DFT results

Calculations on orthorhombic CuO$_{2}$Sr (-3.6% axial strain in the [001] direction) with CHGNet 0.3.0 (machine-learned potential) yield an energy relative to the unstrained structure of 7.706 meV per atom and a σ$_{uniaxial}$ (tensile > 0) of -4.996 GPa. Calculations on ordered Hf$_{0.5}$Ti$_{1.5}$CN in Pmmm (+1% (001) biaxial strain, out-of-plane dimension fixed) with MACE-MPA-0 (machine-learned potential) yield an energy relative to the unstrained structure of 4.374 meV per atom and a ⟨σ$_{∥}$⟩ (tension positive) of 6.500 GPa. With DFT-r2SCAN, we obtain for AlBaCoZn in R3m (+4.5% (11$\bar{2}$0) biaxial strain, out-of-plane dimension fixed) (remark: doubtful) an energy relative to the unstrained structure of 33.90 meV per atom. Calculations on MgPdAu6 in I4/mmm (-0.8% biaxial strain in the (001) plane) with DFT-PBEsol (remark: doubtful) yield an energy relative to the unstrained structure of 0.797 meV per atom. Calculations on ordered Sn$_{0.625}$Si$_{0.375}$ in P$\bar{4}$m2 (sheared by +1.12% between the [110] and [001] axes) with MACE-MPA-0 (machine-learned potential) yield an energy relative to the unstrained structure of 0.217 meV per atom and a τ of 0.219 GPa. With PET-OMat-S (machine-learned potential), we obtain for Al$_{2}$B$_{2}$Fe$_{2}$Pd in Cmmm ((001)-plane biaxial strain: -0.8%) an energy relative to the unstrained structure of 1.328 meV per atom and a ⟨σ$_{∥}$⟩ (tension positive) of -2.517 GPa. Calculations on scheelite-type KTcO4 in I41/a (+0.8% biaxial strain in the (001) plane) with PET-OMat-S (machine-learned potential) yield an energy relative to the unstrained structure of 0.214 meV per atom and a ⟨σ$_{∥}$⟩ (tension positive) of 0.235 GPa. With SevenNet-l3i5 (machine-learned potential), we obtain for stannite Cu$_{2}$SiTe$_{4}$Zn ((001)-plane biaxial strain: +0.8%) an energy relative to the unstrained structure of 0.619 meV per atom and a ⟨σ$_{∥}$⟩ (tension positive) of 0.465 GPa.